A Cl atom (bonded to Si; accepting an H bond from O) of intact adsorbed SiMeCl3 on am-HfO2 with a surface OH concentration of 6.7 per nm² (coverage 0.84 per nm²) was studied in PBEsol ΔSCF on r2SCAN+rVV10 geometries (remark: its lab check passed, but had no case like this; one small patch, and a learned potential made the glass; at best metastable, as a reacted form is lower; a bond of the surface opens), where its BE(Cl 2p3/2) relative to E_vac of the surface prior to adsorption (single-line experimental calibration) equals 204.29 eV. Within r2SCAN, a free-standing 0.37 nm thick (10-10) film of TaSi2 (P6222) (5 atomic layers, both faces Si-terminated and cut 0.66 Å above the next Si layer) (remark: this method missed its lab check on elements' work functions) is found to have a work function Φ of 4.50 eV. Within optB88-vdW on rev-vdW-DF2 geometries, an ordered monolayer of the carboxylic acid C9H18O2 (R-COOH → RCOO* + ½ H2, R = octyl) on clean Ni(111) (4.81 molecules per nm², 1 per cell) (remark: this kind of calculation missed its lab check; such changes were mostly too negative; noisy by about 0.05 eV) is found to have a change in work function after coating (Δφ) of -1.45 eV. Within optB88-vdW//rev-vdW-DF2, atomic O coadsorbed with 1.2 preadsorbed C6H6 per nm² on Mo(321) (1.67 nm² cell) (remark: the same calculation in rev-vdW-DF2 missed its lab check on clean surfaces) is found to have a reaction energy of formation from gaseous H2O and gaseous H2 of -2.07 eV. A Zn atom (bonded to 4 O; 3.50 Å from the defect) at an O vacancy holding two H (charge +2; as one H on metal and a hydroxyl; the missing O was bonded to 4 Zn; nearest metals Zn at 1.9 Å, Zn at 2.0 Å, Zn at 2.4 Å, Zn at 2.7 Å and Zn at 3.5 Å) in amorphous Ga-Zn mixed oxide with a molar Ga-to-Zn ratio of 1:5 was studied in HSE06 on r2SCAN geometries (remark: such values missed their lab check; a learned potential made the glass; the sign means little, as η is near 1), where its C_Q (e²qQ/h) of ⁶⁷Zn equals -14.4 MHz. The reaction SiH3(NiPr2) → SiH3* + NiPr2* (dissociative adsorption) on clean (10-10) surface of AlN (0.93 nm² cell) was studied in r2SCAN+rVV10, where its ZPE(TS) − ZPE(adsorbed state) equals 0.00 eV, its ΔZPE of the transition state relative to the separated reactants equals 0.01 eV, its zero-point vibrational energy (ZPVE) correction to the adsorption energy of the reactant before it reacts equals 0.01 eV and its ZPE contribution to the overall reaction energy, from the separated reactants to the product equals 0.01 eV. Within HSE06 (partly with r2SCAN force constants) + T-matrix and Boltzmann transport, a B_O center in B4 OZn (charge +3, B relaxed off the site, like an interstitial beside a vacancy, no free-carrier scattering, 1e20 defects/cm³) (remark: the same calculation in r2SCAN missed its lab check on dopants that give free carriers; the defect's scattering is probably a little low; from a small supercell, whose images affect the defect strongly; the force constants are rough) is found to have an average phonon-defect scattering rate at 1.5 THz of 120 ns⁻¹, an average phonon-defect scattering rate at 2 THz of 170 ns⁻¹, an average phonon-defect scattering rate at 3 THz of 160 ns⁻¹ and an average phonon-defect scattering rate at 4 THz of 180 ns⁻¹. A Zn atom (bonded to 5 O; 3.73 Å from the defect) at an O vacancy (charge 0; the missing O was bonded to 2 In, 1 Ga and 1 Zn; nearest metals Ga at 1.5 Å, In at 2.1 Å, In at 2.6 Å, Zn at 2.9 Å and Zn at 3.0 Å) in amorphous 3:2:1 indium-gallium-zinc oxide was studied in LAK on r2SCAN geometries (remark: such values missed their lab check; a learned potential made the glass), where its C_Q (e²qQ/h) of ⁶⁷Zn equals 10.9 MHz.